## gas-phase dissociation Te(NH2)(NEt2) → Te(NH2) + NEt2
r²SCAN-D4//ωB97X-D3(BJ) results
remark: not checked against measurements
ΔE_diss(0 K): 1.57 eV

## gas-phase loss of pyridine from AlCl3(py), py: pyridine
CCSD(T)//ωB97X-D3(BJ) results
remark: not checked against measurements
ΔE_diss(0 K): 1.77 eV

## gas-phase dissociation La(NMe2)3 → La(NMe2)2 + NMe2
r²SCAN-D4//ωB97X-D3(BJ) results
remark: not checked against measurements
ΔE_diss(0 K): 3.15 eV

## the gas-phase dissociation Fe(dmbd)(CO)3 → Fe(dmbd)(CO)2 + CO, dmbd: 2,3-dimethylbutadiene
ωB97M-V//ωB97X-D3(BJ) results
remark: not checked against measurements; the double hybrid and the other functionals disagree; a ground state's spin is unsure
ΔE_diss(0 K): 1.60 eV